Simulation summary

DFT (LDA) predicts that FH$_4$N-I (external pressure of 12 GPa) has a theoretical band gap of 6.10 eV.
HSEsol+SOC gives Mo$_2$NbTa [#123] a density of states within about 0.2 eV of the Fermi level of 0.552 states/eV per atom and a mean Fermi velocity of 7.467 10⁵ m/s.